Calculated properties

1. GeSi$_{2}$C$_{2}$Sn [P3m1, trigonal]: LDA (remark: doubtful: it includes the strain energy of another functional's geometry) ΔH$_{f}$ 0.1 eV/atom
2. GdTlSeTe [R3m, rhombohedral]: PBE ΔH$_{f}$ -1.2 eV/atom